HfTaTi2Se8 (space group C2/m), sheet, layer count 1 by HSE06+D3(BJ) => density of states within about 0.2 eV of the Fermi level 0.200 states/eV per atom
La4Ag3Sn(100) surface (space group I4/mmm), thickness t = 13.5 Å by LDA => density of states within about 0.2 eV of the Fermi level 1.141 states/eV per atom
Zr2Mo2C3(11-20) surface (space group R3m), thickness t = 6.3 Å by PBEsol => density of states within about 0.2 eV of the Fermi level 0.701 states/eV per atom
Rh5In6 (space group Immm), (001) surface, 13.6 Å film by r2SCAN => density of states within about 0.2 eV of the Fermi level 0.410 states/eV per atom
La5PtZn4(110) surface (space group P4/mmm), thickness t = 10.4 Å by HSE06 => density of states within about 0.2 eV of the Fermi level 0.651 states/eV per atom
RhPd3 (space group I4/mmm) by LDA (remark: doubtful: the average over energy may be far from the value at the Fermi level itself, and can even change the other way) => density of states within about 0.2 eV of the Fermi level 2.021 states/eV per atom
Pt3Ga(101) surface (space group I4/mcm), thickness t = 11.2 Å by HSE06 => density of states within about 0.2 eV of the Fermi level 0.432 states/eV per atom
CaRuSn (space group P4/nmm), (100) surface, 6.8 Å film by HSE06 => density of states within about 0.2 eV of the Fermi level 0.465 states/eV per atom
NbPtSi(010) surface (space group Pnma), thickness t = 5.7 Å by BEEF-vdW => density of states within about 0.2 eV of the Fermi level 0.837 states/eV per atom
CaAuZn2 (space group Cmcm) by BEEF-vdW => density of states within about 0.2 eV of the Fermi level 0.553 states/eV per atom
SrAuAg2(11-20) surface (space group R3m), thickness t = 7.0 Å by PBEsol => density of states within about 0.2 eV of the Fermi level 0.361 states/eV per atom
MgLaPt4Al2 (space group R-3m) by PBEsol => density of states within about 0.2 eV of the Fermi level 0.379 states/eV per atom, shear modulus (Hill average) 45.72 GPa, Young's modulus (Hill average) 123.1 GPa, elastic constant C11 215.6 GPa, elastic constant C12 126.9 GPa, elastic constant C13 88.55 GPa